Task: estimate the HSE06 on r2SCAN geometries (VASP) result for P substituting for C at the (0001) single Shockley-type stacking fault, (3,1) in Zhdanov notation, in hexagonal CSi [No. 186] (4H polytype, Zhdanov numbers counted towards the Si face, charge +1, relative to its cubic site in the bulk on the polar fault's lower-energy side) (remark: not checked against measurements; uncertain by about 0.005 eV from the potential step across the fault).
Answer: site energy at 0.9 Å from the fault center toward the cation face (cubic stacking) 0.102 eV and segregation energy E<sub>seg</sub> (negative if favorable) in locally cubic stacking, 1.6 Å from the fault center on the anion-face side 0.010 eV

Q: What does HSE06 on r2SCAN geometries (VASP) give for As substituting for Ga at an extrinsic stacking fault (ESF) on (111) in cubic AsGa [No. 216] (charge 0, relative to its site in the bulk) (remark: not checked against measurements)?
A: The segregation energy E<sub>seg</sub> (negative if favorable) in locally cubic stacking, 1.2 Å from the fault center on the anion-face side is -0.111 eV, the E<sub>seg</sub> (hexagonal stacking, 2.0 Å from the fault midplane toward the cation face) is -0.057 eV and the site energy at 5.3 Å from the fault center toward the cation face (cubic stacking) is -0.108 eV.

Q: What does PBEsol on rescaled r2SCAN geometries (VASP) give for F in an interstitial site at the coherent twin boundary with (111) twin plane in cubic Al [No. 225] (relative to its lowest site in the bulk) (remark: not checked against measurements)?
A: The E<sub>seg</sub> (1.7 Å from the fault midplane, coordinated by 4 Al) is -0.027 eV.

Task: estimate the PBEsol on rescaled r2SCAN geometries (VASP) result for N_Ge at the (111) intrinsic stacking fault in cubic Ge [No. 227] (charge +1, relative to its site in the bulk) (remark: not checked against measurements).
Answer: E<sub>site</sub> at d = 0.4 Å from the fault center (hexagonal layer) -0.018 eV, E<sub>site</sub> at d = 2.9 Å from the fault center (hexagonal layer) 0.024 eV and E<sub>seg</sub> (cubic stacking, 3.7 Å from the fault midplane) -0.012 eV

Task: estimate the r2SCAN+rVV10 on rescaled PBEsol geometries result for the solute Mo on the (0001) surface of Ru [P63/mmc] (unreconstructed, with the B step (close-packed, with a triangular microfacet), on the vicinal (01-19) surface with terraces 10.5 Å wide on average, between A and B steps in turn, one Mo per 8.1 Å of step, relative to Mo in place of a top-layer Ru atom in the terrace's middle) (remark: not checked against measurements).
Answer: relative energy of the solute on a step-edge Ru lattice site 0.03 eV, site energy of the solute embedded in the lower terrace in place of a top-layer ruthenium atom at the step foot -0.17 eV, energy of the adatom site at the step, with the extra Ru atom at its bulk chemical potential 0.67 eV and site energy of the solute adsorbed on the terrace, with a bulk reservoir for the extra ruthenium atom 1.45 eV

Task: estimate the PBEsol on rescaled r2SCAN geometries (VASP) result for carbon on a phosphorus site at an antiphase domain boundary lying on (110) in cubic GaP [No. 216] (after sliding sideways from the ideal structure, charge -1, relative to its site in the bulk) (remark: not checked against measurements; the reference site may not be converged).
Answer: site energy ΔE with a coordination shell of 1 P and 3 Ga, 1.0 Å from the central plane of the planar defect -0.090 eV and E<sub>seg</sub> (2.9 Å from the fault midplane, coordinated by 4 Ga) -0.077 eV